First-principles data

ScPO4 (P6222) by MACE-MPA-0 (machine-learned potential) → ΔE<sub>f</sub> -3.0 eV atom⁻¹
rhombohedral S<sub>9</sub>Sb<sub>8</sub> (No. 166) by optPBE-vdW → ΔE<sub>f</sub> -0.3 eV atom⁻¹
rhombohedral Al<sub>4</sub>AsBN<sub>4</sub> (No. 160) by r²SCAN → ΔE<sub>f</sub> -1.0 eV atom⁻¹
tetragonal AgPS<sub>2</sub> (No. 99) by MS2 → ΔE<sub>f</sub> 0.1 eV atom⁻¹
B19 PtTi by WC (remark: doubtful: it includes the strain energy of another functional's geometry) → ΔE<sub>f</sub> -0.9 eV atom⁻¹
rhombohedral InPSeZn (No. 160) by BLYP → ΔE<sub>f</sub> -0.5 eV atom⁻¹
tetragonal AgBaMg<sub>2</sub>Si (No. 107) by PET-OMAD-S (machine-learned potential) → ΔE<sub>f</sub> -0.3 eV atom⁻¹
SrIn4As2 (C2/m) by PET-OMat-S (machine-learned potential) → ΔE<sub>f</sub> -0.3 eV atom⁻¹